{"compound": "strontianite (SrCO3)", "space_group": "Pnma", "system": "(001) surface, 12.6 Å film", "method": "DFT-PBEsol", "surface energy [J/m²]": 0.63}
{"compound": "tetragonal Hf3TiO8", "space_group": "I-42m, No. 121", "system": "neutral titanium-on-hafnium antisite defect (Ti_Hf) (8-fold site), 24-atom cell", "method": "DFT-r2SCAN", "calculated widest gap near the Fermi level [eV]": 2.765, "calculated gap between filled and empty levels [eV]": 2.765}
{"compound": "orthorhombic AuGa (100) surface", "space_group": "Pnma, No. 62", "system": "12.4 Å film", "method": "DFT-PBE", "work function [eV]": 4.42}
{"compound": "orthorhombic Cd3Zn2SeTe4", "space_group": "F222, No. 22", "method": "Stillinger-Weber (force field)", "volume [Å³ per atom]": 30.4}
{"compound": "monoclinic Ti2Sn2S5Se3", "space_group": "Pm, No. 6", "method": "rev-vdW-DF2", "volume [Å³ per atom]": 22.3}
{"compound": "AgPb4O4Cl", "space_group": "P4/n", "system": "sheet, 1 layer", "method": "rev-vdW-DF2", "cleavage energy [J/m²]": 0.46}
{"compound": "ScTaC2", "space_group": "R-3m", "system": "W substituting for Ta, 1 in 7", "method": "PBE+SOC", "density of states within about 0.4 eV of the Fermi level [states/eV per atom]": 0.173}
{"compound": "monoclinic In4AlN5", "space_group": "C2/m, No. 12", "method": "PET-OMat-S (machine-learned potential)", "lowest optical phonon at the zone centre (negative if imaginary) [cm⁻¹]": 85.75}
{"compound": "tetragonal TaNbN (100) surface", "space_group": "P4/nmm, No. 129", "system": "7.8 Å film", "method": "DFT-PBEsol", "mean distance to the nearest neighbour [Å]": 2.115, "distance between the film's outermost nuclei [Å]": 6.519, "shortest distance between two atoms [Å]": 1.995}
{"compound": "SnGe7", "space_group": "P3m1", "system": "neutral Ge vacancy (site 6 of 7), 32-atom cell", "method": "DFT-PBEsol", "remark": "doubtful", "net spin moment of the cell [μB]": 0.486, "largest spin moment on one atom [μB]": 0.019}
{"compound": "rhombohedral AlInGa2S6", "space_group": "R3, No. 146", "system": "germanium substituting for gallium (Ge_Ga) (site 1 of 2), 1 in 6", "method": "DFT (LDA)", "remark": "doubtful", "net spin moment of the cell [μB]": 0.000, "largest spin moment on one atom [μB]": 0.000}
{"compound": "cubic HfSiO4", "space_group": "F-43m, No. 216", "system": "gallium substituting for silicon (Ga_Si), 1 in 4", "method": "MS2", "remark": "doubtful: it includes the strain energy of another functional's geometry", "substitution energy [eV]": 6.01}